Simulation summary

formula & symmetry & method & remark & result \\
\hline
In4As3Sb & P3m1 & LDA & doubtful: it includes the strain energy of another functional's geometry & ΔEf -0.1 eV atom⁻¹ \\
Sr2H2BrCl & P4mm & PET-OMAD-S (machine-learned potential) & - & aggregate shear-wave velocity VS 2.269 km/s; Debye temperature ΘD from the average sound velocity 277.3 K \\